formula & symmetry & method & remark & result \\
\hline
CoIrGeSi & Pmn21 & MACE-MPA-0 (machine-learned potential) & without LO-TO splitting & highest Γ-point phonon frequency 432 cm-1 \\
AlGaP2 & R3m & DFT (PBE) & - & lowest Γ-point phonon frequency excluding acoustic modes (imaginary reported as negative) 93.57 cm-1 \\